{"compound": "Se/Se-interfaced GaSe-type Ga2SSe bilayer, atomic planes S-Ga-Ga-Se-Se-Ga-Ga-S from the bottom, sliding AbbA BccB to AbbA CaaC", "system": "sites lettered from the bottom, anions in capitals", "method": "r2SCAN+rVV10", "remark": "not checked against measurements", "barrier height per unit area along the sliding path [meV/Å²]": 1.049, "C11 component of the monolayer's 2D stiffness tensor [N/m]": 88.6, "C12 component of the monolayer's 2D stiffness tensor [N/m]": 21.9}